- •Si≡Si_2O centre near the interface of Si(001)/SiO2/Al:HfO2, 0.4 Å into the Si from interface 4, the lower (001) face of Si against SiO2, total charge 0, reaction: Si• + H2 → Si-H + H: RPBE (remark: one path at one site in one model; the released atom ends up bonded, not free; an end point may not be fully relaxed; more than one step, with one saddle converged; the same calculation in HSE06 missed its lab check) transition-state energy relative to the isolated neutral dangling bond and gas-phase H2 1.32 eV